We ran revPBE on a (11-20)-oriented MnCdTe2 surface (space group #164) (4.1 Å film) and found that its net moment is 1.25 μB per atom. We ran DFT-r2SCAN on TiCo (space group P4/mmm) and found that its net moment is 0.44 μB per atom. When the (100) surface of Ni3Fe (space group Pmmn) (6.1 Å film) is calculated with DFT-PBE, the net moment is 1.23 μB per atom. We ran DFT-PBEsol on a (100) film of vanadium dioxide (about 11 Å thick, with Se for the outermost O) and found that its net moment is 0.34 μB per atom. When a (0001)-oriented hcp cobalt surface (11.9 Å film) is calculated with DFT (LDA), the net moment is 1.57 μB per atom. We ran DFT (LDA) on Mn2VTiB2 (space group #42) and found that its net moment is 0.12 μB per atom. We ran DFT-PBE on a (001) film of Fe (about 9 Å thick) and found that its net moment is 2.57 μB per atom. When PdRuSi (space group P-62m) is calculated with DFT-PBEsol, the net moment is 0.08 μB per atom. We ran DFT-PBEsol on Co6TiSi3Ge3 (space group #156) and found that its net moment is 0.02 μB per atom. When a (0 1 0)-oriented ZnPd4Mn surface (space group #11) (8.3 Å film) is calculated with DFT-r2SCAN (remark: not the ground state), the net moment is 0.82 μB per atom. When the (10-11) surface of Gd2O2Se (space group P-3m1) (9.0 Å film) is calculated with DFT-PBEsol, the net moment is 2.80 μB per atom. When Co5IrMoW (space group #38) is calculated with DFT-PBEsol, the net moment is 0.18 μB per atom. We ran PW91+U on La3GdPt4Bi4 (space group P-43m) and found that its net moment is 0.59 μB per atom. We ran DFT-PBEsol on a sheet of GaNiS2BrCl and found that its net moment is 0.01 μB per atom. When a (0001) film of tungsten disilicide (about 9 Å thick, with V for the outermost W) is calculated with DFT-PBEsol, the net moment is 0.15 μB per atom. We ran TPSS on double perovskite strontium copper tungstate and found that its net moment is 0.10 μB per atom. We ran DFT-PBEsol on a (0 0 1)-oriented alpha-CrSr2O4 surface (space group #139) (12.5 Å film) and found that its net moment is 0.28 μB per atom. We ran DFT (LDA) on MnNiCl2I2 (space group Cm) and found that its net moment is 1.14 μB per atom. When CrMgK2F6 (space group #139) is calculated with vdW-DF-cx+U, the net moment is 0.40 μB per atom. We ran DFT-r2SCAN on Mn ferrite (space group #227) and found that its net moment is 1.59 μB per atom. In the lab, it shows a saturation moment per atom of 0.657 μB (spinel, approximate). We ran DFT-PBE on Co2Cu (space group P-3m1) and found that its net moment is 1.09 μB per atom. When C38-type manganese aluminum germanide is calculated with DFT-r2SCAN, the net moment is 0.74 μB per atom. As measured, MnAlGe (P4/nmm) has a saturation moment per atom of 0.567 μB (Cu2Sb type, spontaneous moment). We ran optB88-vdW on Ni2FeMn (space group #47) and found that its net moment is 1.85 μB per atom. We ran DFT-PBEsol on a (0 0 1)-oriented gadolinium mononitride surface (space group #225) (9.8 Å film) and found that its net moment is 3.50 μB per atom.